- MgO, (110) slab, 7.5 Å thick film: HSE06 electron affinity (EA) 2.23 eV; vs expt.: MgO (rocksalt, Fm-3m): electron affinity = 0.85 eV (300 K)
- MgGeBr6 [R3], two-dimensional crystal, 2-layer slab: r2SCAN VBM depth below vacuum 7.43 eV
- HfTaSi [Pnma], (010) slab, 5.4 Å thick film: optB88-vdW density of states within about 0.2 eV of the Fermi energy 0.914 states/eV per atom
- NbWS3Se [C2/m], two-dimensional crystal, 2-layer slab: PBE+D3(BJ) average distance from each atom to its closest neighbor 2.444 angstrom, vertical distance between the top and bottom atoms 9.363 angstrom, average interlayer spacing 6.205 angstrom
- rocksalt CaTe, (110) slab, 8.9 Å thick film: LDA VBM depth below vacuum 4.56 eV
- C54-TiSi2, (100) slab, 9.5 Å thick film: PBEsol work function 3.99 eV; vs expt.: TiSi2 (Fddd): work function = 3.95 eV
- LiCaP [P31m], In_Li defect, on 1 of 9 sublattice sites: AM05 (remark: doubtful: it includes the strain energy of another functional's geometry) energy of substitution 2.11 eV
- CrI2 [Cmc21], sheet, 1 layer: r2SCAN+rVV10 highest spin moment of any atom 3.836 Bohr magnetons
- Nb2W3S5Se5 [Cm]: PET-MAD-S 1.6 (machine-learned potential) (remark: doubtful: it includes the strain energy of another functional's geometry) formation enthalpy -0.90 eV atom⁻¹
- Pt2Ni2SiGe3 [Pm], Ge_Ni^{0} defect (next to 4 Ge, 4 Pt and 2 Si), 32-atom supercell: PBEsol density of states within about 0.4 eV of the Fermi energy 0.362 states/eV per atom
- B5NP4 [Cm], V_B^{0} defect (site 1 of 5), 30-atom supercell: PBEsol average outward breathing displacement of the defect's nearest neighbours -0.083 angstrom, maximum host-atom displacement 0.144 angstrom
- cubic In2Ge2O7, Mg_In defect, on 1 of 8 sublattice sites: PBEsol net spin magnetisation per cell 0.997 Bohr magnetons, highest spin moment of any atom 0.070 Bohr magnetons
- CdZnTe2 [R3m], V_Cd^{0} defect, 28-atom supercell: r2SCAN+D3(BJ) (remark: doubtful: the moment doesn't fit the electron count, so bands are partly filled on this k-mesh) net spin magnetisation per cell 0.754 Bohr magnetons, highest spin moment of any atom 0.088 Bohr magnetons
- Pb2Sn4Se3Te3 [P2/m], (110) surface, 11.3 Å film: r2SCAN (remark: doubtful: it includes the strain energy of another functional's geometry) surface energy 0.30 J/m^2
- MgZn4O5 [R3m], V_Zn^{0} defect (site 2 of 4), 30-atom cell, μi = μi(pure element): SevenNet-l3i5 (machine-learned potential) ΔEf 5.20 eV
- LiAuSn2 [P-3m1], (10-10) slab, 7.4 Å thick film: LDA work function 3.78 eV